DFT results

When a (100)-oriented surface of NaCuHfSe<sub>3</sub> (Pnma, no. 62) is calculated with DFT (r2SCAN), the ionization energy is 3.49 eV.

When the (001) surface of Cu2MgO3 (Pmmn) is calculated with r²SCAN+rVV10, the ionization energy is 3.69 eV.

When a (101)-oriented surface of KNa<sub>2</sub>BN<sub>2</sub> (I4/mmm, no. 139) is calculated with r²SCAN+rVV10, the ionization energy is 1.99 eV.

We ran DFT (r2SCAN) on the (111) surface of AgAuO2 (P21/c) and found that its ionization energy is 5.94 eV.

We ran r²SCAN+rVV10 on a (130)-oriented surface of PbSbO<sub>2</sub>I (Cmcm, no. 63) and found that its ionization energy is 5.60 eV.

When the (0001) surface of InSnTe (R-3m) is calculated with r²SCAN+rVV10, the ionization energy is 4.91 eV.

We ran DFT (r2SCAN) on the (001) surface of CsVOF4 (Pnma) and found that its ionization energy is 8.53 eV.

When a (0001)-oriented surface of LaAg<sub>3</sub>S<sub>3</sub> (R-3, no. 148) is calculated with DFT (r2SCAN), the ionization energy is 5.59 eV.

When the (110) surface of Ga2GeTe (I-42d) is calculated with r²SCAN+rVV10, the ionization energy is 4.81 eV.

When a (010)-oriented surface of HgZn<sub>3</sub>Te<sub>4</sub> (Pmn2<sub>1</sub>, no. 31) is calculated with DFT (r2SCAN), the ionization energy is 5.32 eV.

We ran r²SCAN+rVV10 on the (100) surface of rock-salt CaS (Fm-3m) and found that its ionization energy is 5.08 eV.

We ran DFT (r2SCAN) on the (11-20) surface of BaZrGe3O9 (P-6c2) and found that its ionization energy is 7.01 eV.